Simulation summary

## C<sub>28</sub>H<sub>12</sub>F<sub>4</sub>I<sub>2</sub>N<sub>2</sub> (No. 2)
r2SCAN+rVV10 results
C 2p orbital occupancy per atom: 2.7
mean energy of the filled carbon 2p states measured from the valence band edge: -5.36 eV
H 1s orbital occupancy per atom: 0.7
mean energy of the filled hydrogen 1s states measured from the valence band edge: -6.31 eV
N 2p orbital occupancy per atom: 3.3
mean energy of the filled nitrogen 2p states measured from the valence band edge: -4.00 eV

## FeMnCr<sub>2</sub>N (No. 123)
r2SCAN meta-GGA results
Cr 3d orbital occupancy per atom: 5.0
occupied Cr 3d band center relative to the Fermi level: -2.50 eV
Mn 3d orbital occupancy per atom: 5.5
occupied Mn 3d band center relative to the Fermi level: -3.21 eV
Fe 3d orbital occupancy per atom: 6.7
occupied Fe 3d band center relative to the Fermi level: -2.46 eV